VI₂·2H₂O (space group P1̄, No. 2) was studied in r2SCAN+U+rVV10, where its atomic volume equals 17 Å3/atom.
Within r²SCAN, Ni₂₄Ir₅ (space group I4̄3m, No. 217) is found to have an atomic volume of 11 Å3/atom.
TiPt2 (space group Immm) was studied in r²SCAN, where its atomic volume equals 15 Å3/atom.
Within r2SCAN+U, CsHg₂Np₃Cl₁₂ (space group C2/m, No. 12) is found to have an atomic volume of 34 Å3/atom.
Within r²SCAN, La2RhIrB2N2 (space group P-4m2) is found to have an atomic volume of 14 Å3/atom.
Within r2SCAN+rVV10, Sr3OTe2 (space group C2/c) is found to have an atomic volume of 32 Å3/atom.
SrLaPS (space group R3m, No. 160) was studied in r2SCAN+rVV10, where its atomic volume equals 28 Å3/atom.
YNiRhGa₂ (space group P4/nmm, No. 129) was studied in r²SCAN, where its atomic volume equals 17 Å3/atom.